| Formula | Symmetry | Case | Theory | Remark | Result |
|---|---|---|---|---|---|
| H-covered Si(001)-2×1, with one Sn atom just under the site | - | reaction H* + H* → H2(g) (recombinative desorption) at the two atoms of one dimer (Si-H and Si-H), 2.36 nm² cell | RPBE//r2SCAN+rVV10 | not checked against measurements | ΔE_rxn (separated products) 1.74 eV; E_rxn, adsorbed final state, no desorption 1.76 eV; desorption energy of the gas-phase product -0.01 eV |
| a-C:H (36 at.% H, C96H54) | - | one NH3 molecule | PBE0-D3(BJ) on r2SCAN+rVV10 geometries | not checked against measurements; the glass is a bond-switching model; for the intact gas, which may also react with the glass | insertion energy at the most favorable site (from the gas phase, negative when bound, median across 5 cells) -0.41 eV |
| gaseous GeMe3Br⁺ | - | doublet, cation of: bromotrimethylgermane | ωB97X-D3(BJ) | - | zero-point vibrational energy 2.967 eV |
| aqueous half-reaction [SnCl4(OH)2]²⁻ + 2 H⁺ + 2 e⁻ ⇌ [SnCl4]²⁻ + 2 H2O | - | - | PBE0-D3(BJ)/SMD//B3LYP-D4 with no outer waters | the same calculation in ωB97M-V/SMD missed its lab check; the method's mean absolute error on like measurements is 0.38 V | standard redox potential (vs. SHE) 0.36 V |
| gaseous RhH(CO)⁺ | - | doublet, cation of: carbonylhydridorhodium | ωB97X-D3(BJ) | - | harmonic wave number ν̃ of vibration 1 of 6 in order of increasing energy 346 cm⁻¹; harmonic wave number ν̃ of vibration 2 of 6 in order of increasing energy 363 cm⁻¹; harmonic wave number ν̃ of vibration 3 of 6 in order of increasing energy 436 cm⁻¹; harmonic wave number ν̃ of vibration 4 of 6 in order of increasing energy 792 cm⁻¹; harmonic wave number ν̃ of vibration 5 of 6 in order of increasing energy 2292 cm⁻¹; harmonic wave number ν̃ of vibration 6 of 6 in order of increasing energy 2322 cm⁻¹ |
| gas-phase reaction Ge(iPr)4 → GeH(iPr)3 + propene | - | - | PBE0-D3(BJ) | - | imaginary frequency of the transition state (absolute value) 758 cm⁻¹; interatomic distance between carbon and hydrogen in the transition state, for the bond that breaks 1.806 Å; interatomic distance between germanium and carbon in the transition state, for the bond that breaks 2.380 Å; d(Ge-H) of the forming bond in the transition state 1.789 Å |
| cubic rocksalt (B1) Al0.83Sc0.17N with 12.5% yttrium substitution on the cation sublattice | - | stress-free, one quasi-random Al34Sc8Y6N48 cell | r2SCAN+rVV10 | - | CN_eff(Al) 5.5; average bond distance of Al to its bonded neighbors 2.058 Å; CN_eff(Sc) 5.8; average bond distance of Sc to its bonded neighbors 2.178 Å; CN_eff(Y) 5.8; average bond distance of Y to its bonded neighbors 2.275 Å |
| gaseous ZrCp2⁻ | - | quartet, anion of: bis(cyclopentadienyl)zirconium | ωB97X-D3(BJ) | - | zero-point vibrational energy 4.522 eV |
| reduced-density amorphous InGaZnO4 (ρ = 5.24 g cm⁻³) | - | O atom (bonded to 2 In, 1 Ga and 1 Zn; 3.97 Å from the defect) at an O vacancy (charge 0; the missing O was bonded to 2 Ga and 2 Zn; nearest metals Ga at 1.5 Å, Ga at 1.6 Å, Zn at 2.5 Å, Zn at 3.3 Å and Zn at 3.6 Å) | HSE06 on r2SCAN geometries | such values missed their lab check; a learned potential made the glass | C_Q(¹⁷O) 3.06 MHz |
| gas-phase bond cleavage of the MnH cation yielding Mn + H⁺ | - | - | ωB97M-V//ωB97X-D3(BJ) | not checked against measurements | 0 K dissociation energy 7.92 eV |
| amorphous phase of Al2O3 | - | one He atom, at one cell's lowest site, centred 2.54 Å from the nearest atom of the undisturbed glass, closest contact He to O 2.58 Å, at rest | r2SCAN+rVV10 | a learned potential made the glass | net atomic charge on He (Bader) -0.03 e; maximum displacement magnitude among the glass matrix atoms 0.04 Å; host strain energy 0.01 eV |
| methylated amorphous SiO2 as a model for SiOCH, with 2.8 Si–CH3 nm⁻² and 1.4 OH nm⁻² | - | reaction O-H* + AlMe3 → O-AlMe2* + CH4 (AlMe3 = trimethylaluminium), 1.45 nm² cell | r2SCAN+rVV10 | not checked against measurements; one patch of a glass that a learned potential made; the slab may have a lower form | adsorbed-product state energy with respect to the isolated reactants -2.30 eV; ΔEr for non-interacting reactants going to non-interacting products -2.12 eV; E_des of the gaseous product 0.18 eV |
| calcium and tungsten co-doped tetragonal-phase ZrO2 (P42/nmc), at 6.25% and 6.25% of cation sites, respectively | - | stress-free, one quasi-random Zr28Ca2W2O64 cell | GGA-PBEsol | not checked against measurements | minimum pseudocubic lattice parameter 5.083 Å; bpc (apc ≤ bpc ≤ cpc) 5.094 Å; max(apc, bpc, cpc) 5.212 Å |
| titanium disilicide (TiSi2) | Fddd | F bound to the Ti vacancy, F next to 1 Si and 1 Ti, including the vacancy's formation, F taken from F2 gas, removed Ti referred to the pure element | RPBE on rescaled r2SCAN geometries | not checked against measurements | energy of solution ΔE_sol (ZPE not included) 2.36 eV; solution energy E_sol with r²SCAN ZPE 2.39 eV |
| pseudomorphic Al film on Hf(0001) | - | 2 monolayers | r2SCAN+rVV10 | the slab's magnetism may be an artefact | E_vac − EF 4.59 eV; nearest-neighbor distance from the first layer to substrate Hf 2.97 Å; absolute Hirshfeld spin moment per atom of the top layer 0.00 μB |
| C | Fd-3m | interstitial N, in its lowest form at each charge | HSE | - | change in defect formation energy at -1.5% volumetric strain under hydrostatic deformation, charge state +1, Fermi level at the VBM 430 meV; change in defect formation energy at +1.5% volumetric strain under hydrostatic deformation, charge state +1, Fermi level at the VBM -418 meV; formation energy relative to the unstrained crystal at -2% biaxial strain in the (001) plane, most stable orientation, defect charge +1, Fermi energy at the valence band edge 457 meV; formation energy relative to the unstrained crystal at +2% biaxial strain in the (001) plane, most stable orientation, defect charge +1, Fermi energy at the valence band edge -1240 meV; formation energy at -1% strain under [110] uniaxial stress relative to the unstrained crystal, charge state +1, energetically most favourable orientation, Fermi level at the valence band maximum 112 meV; formation energy at +1% strain under [110] uniaxial stress relative to the unstrained crystal, charge state +1, energetically most favourable orientation, Fermi level at the valence band maximum -310 meV |